First-principles data

formula & space group & case & method & remark & result \\
\hline
Pt3S4Se2 & #12 & - & r2SCAN+D3(BJ) & - & highest zone-center phonon frequency of the computed cell 348.4 1/cm \\
F4Rb2V & #139 & +1% (001) biaxial strain, out-of-plane dimension fixed & r2SCAN+D3(BJ) & - & magnetization M 0.0 μB/atom \\
Al5CuY3 & #189 & - & PET-MAD-S 1.6 (machine-learned potential) & - & atomic volume 20 Å³ per atom \\
AuMg5 & #189 & - & PET-OMat-S (machine-learned potential) & - & elastic stiffness c44 27.78 GPa; Poisson's ratio (Voigt–Reuss–Hill average) 0.268; isotropic aggregate VP 4.325 km/s; shear sound speed (polycrystalline) 2.434 km/s; Debye temperature ΘD from the average sound velocity 296.0 K \\
Cd4S6SeZn3 & #160 & ε_biax = -0.5% in the (0001) plane & DFT-PBEsol & - & atomic volume 23 Å³ per atom \\
Sn3Si2Ge & Imm2 & -0.5% biaxial strain in the (001) plane & LAK & - & calculated minimum direct energy gap 1.044 eV \\
MgSe4SiTl2 & #121 & - & DFT-PBEsol & - & elastic stiffness c13 18.54 GPa; elastic stiffness c33 79.95 GPa; elastic stiffness c44 11.02 GPa; Poisson's ratio (Voigt–Reuss–Hill average) 0.316; isotropic aggregate VP 2.786 km/s; shear sound speed (polycrystalline) 1.446 km/s \\
Cl6GaOs & #166 & - & AM05 & not the ground state & largest atomic spin magnetic moment 0.737 μ_B \\